Simulation summary

formula & symmetry & functional & volume [Å³ per atom] \\
\hline
Hf3Ni2PdAl3 & P-62m & DFT (r2SCAN) & 16.1 \\
ordered BaSe0.75S0.25 & Pmmm, no. 47 & r2SCAN+rVV10 & 35.2 \\
sodium plutonium chloride NaPu5Cl12 & C2/m, no. 12 & r2SCAN+rVV10 & 26.1 \\
Sr2Ni2GeN & Immm, no. 71 & DFT (r2SCAN) & 19.1 \\